First-principles data

BaHfAg4 [P6/mmm] | r2SCAN | net magnetization: 0.00 μ_B/atom